First-principles data

Within r²SCAN ΔSCF on r²SCAN+rVV10 geometries, an Al atom (in CH3AlClO3; bonded to C and Cl, and to 3 O of the surface) of the adsorbed product of the step O-AlMeCl* + O3 → O-AlCl(CH2-OOOH)* (earlier: AlMe2Cl monomer binds at O-H and loses Me as CH4) on hydroxylated α-Al2O3(0001), with 15.3 bridging OH per nm² (coverage 0.73 per nm²) (remark: its lab check passed, but had no case like this; the product may have lower forms) is found to have a ΔBE(Al 2p3/2) vs. the substrate peak of 0.49 eV, an initial-state component of the Al 2p3/2 binding energy shift with respect to the substrate line of 0.35 eV and an Al 2p3/2 core-level shift from the substrate line (final-state part only) of 0.14 eV.